Substitutional W on the Mo site at an edge dislocation with a ⟨100⟩ Burgers vector in Mo (space group Im-3m) (Burgers vector ⟨100⟩, line along ⟨011⟩, glide plane (011), one defect per 8.9 Å of line) was studied in PBEsol, where its distance from W to its nearest atom (in the bulk) equals 2.71 Å and its Löwdin charge of W (in the bulk) equals 0.13 e. Within ωB97X-D3(BJ), the gas-phase ligand exchange Mo(CH2CHCH2)Cp(CO)2 + AlCl3 → Mo(CH2CHCH2)Cl(CO)2 + AlCpCl2 is found to have a Mo-Cl distance (new bond in the first product) of 2.30 Å, a Mo-Cl Mayer bond order (new bond in the first product) of 0.95, a Hirshfeld charge on the Mo in the first product of 0.48 e, a Al-C distance (new bond in the second product) of 2.19 Å, a Al-C Mayer bond order (new bond in the second product) of 2.18 and a Hirshfeld charge on the Al in the second product of 0.46 e. An O atom (bonded to 2 In, 1 Ga and 1 Zn; 3.96 Å from the defect) at interstitial H (charge +1; as a hydroxyl; nearest metals Ga at 2.3 Å, Zn at 2.4 Å, Zn at 2.5 Å, Zn at 2.6 Å and In at 3.1 Å) in In-Ga-Zn oxide (amorphous, 1:1:2 metal atomic ratio) was studied in LAK on r2SCAN geometries (remark: such values missed their lab check; a learned potential made the glass), where its quadrupole coupling C_Q of ¹⁷O equals 3.71 MHz. Within harmonic transition-state theory on r2SCAN+rVV10//rev-vdW-DF2, the reaction CHCH2CHC* → CCH2CHC* + H* on Ir(211) (remark: the same calculation in rev-vdW-DF2 missed its lab check on barriers) is found to have a log10 of the forward rate constant in s⁻¹ (200 °C) of 12.4, a log10 of the forward rate constant in s⁻¹ (300 °C) of 12.5, a log10 of the forward rate constant in s⁻¹ (400 °C) of 12.6 and a log10 of the backward rate constant in s⁻¹ (300 °C, per site at unit coverages) of 4.3. An In atom (with a share of the trapped electrons; neighbours O at 2.11, 2.15, 2.27 and 2.45 Å; nearest metal Ga at 2.71 Å; 1.77 Å from the defect) at an O vacancy holding one H (charge -1; as H on metal; the missing O was bonded to 1 In, 1 Ga and 1 Zn; nearest metals Ga at 1.4 Å, In at 1.8 Å, Zn at 2.2 Å, In at 3.2 Å and Zn at 3.3 Å) in In-Ga-Zn oxide (amorphous, 4:2:3 metal atomic ratio) was studied in r2SCAN ΔSCF (remark: not checked against measurements; a learned potential made the glass; it may ionize in a larger cell; metals trap two of the electrons, and in HSE06 such forms are almost never as stable as charge +1; without the cell's charged background, about 0.2 eV higher per unit of positive charge), where its core-level In 3d binding-energy shift (relative to its element's mean in the defect-free film) equals -0.41 eV. An In atom (bonded to 6 O at 2.07 to 2.39 Å) in non-crystalline In-Ga oxide of metal composition In:Ga = 1:5 (defect-free, quenched sample 2) was studied in LAK on r2SCAN geometries (remark: such values missed their lab check, which had only other elements; a learned potential made the glass), where its quadrupole coupling C_Q of ¹¹⁵In equals 242 MHz. Within rev-vdW-DF2, the reaction MoCl* + H* → Mo* + HCl* on Mo/Si-terminated tetragonal MoSi2(110) is found to have a Mo-Cl distance in the transition state (breaking bond) of 4.75 Å, a Cl-H distance in the transition state (forming bond) of 1.33 Å, a magnitude of the transition state's imaginary frequency (rigid slab) of 36 cm-1, a net Bader charge on the adsorbate in the transition state of -0.18 e and a zero-point correction to the forward barrier of 0.03 eV. the gas-phase dissociation SnCl4(py)⁻ → SnCl3(py) + Cl⁻ (py: pyridine) was studied in ωB97M-V//ωB97X-D3(BJ) (remark: not checked against measurements), where its dissociation energy at 0 K equals 1.86 eV. Within LAK ΔSCF on r2SCAN geometries, a Zn atom (with a share of the trapped electrons; neighbours O at 1.92 and 1.99 Å; nearest metal In at 2.63 Å; 1.77 Å from the defect) at an O vacancy holding one H (charge -1; as H on metal; the missing O was bonded to 1 In and 3 Zn; nearest metals Zn at 1.6 Å, Zn at 1.8 Å, In at 2.0 Å, Zn at 2.1 Å and Zn at 3.5 Å) in In-Ga-Zn oxide (amorphous, 1:1:4 metal atomic ratio) (remark: not checked against measurements; a learned potential made the glass; it may ionize in a larger cell; metals trap two of the electrons, and in HSE06 such forms are almost never as stable as charge +1; without the cell's charged background, about 0.2 eV higher per unit of positive charge) is found to have a core-level Zn 2p binding-energy shift (relative to its element's mean in the defect-free film) of 0.23 eV. Within B2GP-PLYP-D3(BJ)//ωB97X-D3(BJ), the gas-phase dissociative ionization e⁻ + MgCpH → MgCp + H⁺ + 2 e⁻ (remark: not checked against measurements) is found to have a thermochemical threshold energy at 0 K of 16.51 eV. perovskite SrTiO3 with 1 Y for Ti and 1 Ta for Ti in 8 formula units (lowest arrangement found, stress-free, space group P1, pseudocubic axes a ≤ b ≤ c, single domain at 0 K and fixed strain) was studied in r2SCAN+rVV10 with PBEsol's Born charges and ε∞ (remark: this method missed its lab check; seems to include a switch that may be irreversible; the cell is polar, so this may be a frozen ferroelectric's response; omits the quantum motion that keeps real SrTiO3 non-polar), where its permittivity between fields of ±1 MV/cm (along b) equals 218, its polarization induced by 1 MV/cm (along b, in the stiffer sense) equals 5.42 μC/cm², its energy density stored at 1 MV/cm (along b, in the stiffer sense) equals 2.48 J/cm³, its polarization induced by 1 MV/cm (along b, in the softer sense) equals 33.00 μC/cm² and its energy density stored at 1 MV/cm (along b, in the softer sense) equals 2.73 J/cm³. An ordered monolayer of the thiol C2H6S (R-SH → RS* + ½ H2, R = ethyl) on bare Au(111) substrate (3.92 molecules per nm², 2 per cell) was studied in r2SCAN+rVV10 on rev-vdW-DF2 geometries (remark: this kind of calculation missed its lab check; without the metal adatoms that real thiolates bind; such changes were mostly too negative; without the herringbone reconstruction), where its change in work function on coating equals -1.32 eV. Within r2SCAN+rVV10, the reaction Mo(NMe2)4 → C8H23MoN4* + H* (by C-H scission, on the surface's metal atoms; Mo(NMe2)4 = tetrakis(dimethylamido)molybdenum) on bare TiN(100) (1.16 nm² cell) (remark: crowded by its periodic images) is found to have a Bader charge of the reacting C atom at the transition state of 0.28 e and a Bader charge of the reacting H atom at the transition state of -0.19 e. A Ga atom (bonded to 4 O at 1.84 to 1.89 Å) in In-Ga-Zn oxide (amorphous, 3:1:1 metal atomic ratio) (defect-free, quenched sample 3) was studied in HSE06 on r2SCAN geometries (remark: such values missed their lab check; a learned potential made the glass), where its quadrupole coupling C_Q of ⁷¹Ga equals 14.7 MHz. Within ωB97M-V/SMD//B3LYP-D4 with no outer waters, the aqueous conversion of [Cu(C2H3N3)(H2O)2]⁺ (distorted T-shaped, singlet, ligand bound by 1 ring N, protonated at ring N) to [Cu(C2H3N3)(H2O)2]⁺ (T-shaped, singlet, ligand bound by 1 ring N, protonated at ring N) (ligand, in any protonation state: 1,2,4-triazole) (remark: not checked against measurements) is found to have a standard Gibbs energy change at 25 °C of 5.3 kJ/mol. Within HISS, O_i defect in amorphous In-Ga oxide, cation ratio In:Ga = 1:1 (at a site where it rests at charge 0 as a peroxide ion, with O bonded to Ga at 1.93 Å, and O bonded to Ga at 1.87 Å, Ga at 1.91 Å, Fermi level at the conduction band minimum, against ½O2) (remark: a learned potential made the glass; not checked against measurements, and a related check on crystals missed; a single hole may be bound too weakly; one site in one model) is found to have a formation energy (charge -1) of 0.21 eV.